Calculated properties

| Compound | Symmetry | Case | Method | Result | measured |
|---|---|---|---|---|---|
| Li<sub>8</sub>SnB | R-3m | - | r2SCAN meta-GGA | net spin moment 0.00 Bohr magnetons per atom | - |
| Na<sub>2</sub>CoNH<sub>2</sub> | Immm | - | r2SCAN meta-GGA | net spin moment 0.00 Bohr magnetons per atom | - |
| LiYZr7O16 | F-43m | - | HSE06 hybrid DFT | theoretical band gap 5.66 eV | - |
| Sc<sub>2</sub>AuSi<sub>2</sub> | I4/mmm | - | DFT (PBE) | formation energy -0.23 eV atom⁻¹ | - |
| Mg<sub>2</sub>VB<sub>6</sub> | R-3m | - | DFT (PBE) | formation energy -0.26 eV atom⁻¹ | - |
| CaZn2P2 | P-3m1 | - | LAK | net spin moment 0.00 Bohr magnetons per atom | - |
| Cs<sub>2</sub>Ba<sub>9</sub>Se<sub>9</sub> | I4/mmm | - | r2SCAN meta-GGA | maximum on-site magnetic moment 0.04 μB; spontaneous magnetization 0.01 T; modulus of the electron spin polarization P(E<sub>F</sub>) 40 %; magnetic energy difference ΔE = E<sub>other</sub> − E<sub>FM</sub> (lowest-energy other order) 21 meV per magnetic atom | - |
| H<sub>6</sub>Si<sub>5</sub>O<sub>7</sub> | C2 | - | DFT (PBE) | theoretical density 1.34 g/cm^3; energy relative to competing phases 26 meV atom⁻¹; cohesive energy of the solid 4.84 eV atom⁻¹ | - |
| CaNiO3 | P63/mmc | - | r2SCAN meta-GGA | volume 10.9 A^3/atom | - |
| Ba<sub>3</sub>P<sub>4</sub>O<sub>13</sub> | P1 | - | DD-r²SCANH with spin-orbit coupling | theoretical band gap 9.12 eV | - |
| KAu<sub>2</sub>Ga<sub>2</sub> | Pmmn | - | r2SCAN meta-GGA | theoretical band gap 0.00 eV | - |
| FeRu<sub>3</sub>Ir<sub>4</sub> | Cmmm | - | DFT (PBE) | theoretical density 16.83 g/cm^3; energy relative to competing phases 30 meV atom⁻¹; cohesive energy of the solid 6.85 eV atom⁻¹; density of states at the Fermi level 1.02 per eV per atom | - |
| Lu<sub>2</sub>NiMnO<sub>6</sub> | P2<sub>1</sub>/c | - | r²SCAN+U fit to orders, Monte Carlo | Curie point from a fit to magnetic orderings 87 K | Curie temperature 45 K |
| BaCoN | Cmcm | double counting: following, kelvin: 600 | PBEsol+DMFT at 600 K, paramagnetic | theoretical paramagnetic-phase band gap from dynamical mean-field theory 0.0 eV; DMFT mass enhancement 1/Z 4.0; γ<sub>DMFT</sub> per f.u. 44.7 mJ/(mol K²); largest long-lived local moment along one axis in paramagnetic DMFT 1.2 μB; maximum DMFT instantaneous local moment √⟨m_z²⟩ 1.77 μB | - |
| KPt<sub>2</sub>B | I4/mmm | - | r2SCAN meta-GGA | volume 22.1 A^3/atom | - |
| Cs<sub>2</sub>PdBi<sub>2</sub> | Cmcm | - | HSE06 hybrid DFT | formation energy -0.51 eV atom⁻¹ | - |